Calculated properties

In experiments on Ta2O5 (phase not stated), the electron affinity is 3.2 eV. The (010) surface of Ta₂O₅ (tantala) (Cmmm) (13.0 Å thick) was studied in PBEsol, where its conduction band minimum below the vacuum level equals 4.78 eV.
Experimentally, SnO2 (P42/mnm) has an electron affinity of 4.8 eV. Within PBEsol, the (100) surface of tetragonal rutile tin dioxide (14.5 Å thick) is found to have a conduction band minimum below the vacuum level of 6.84 eV.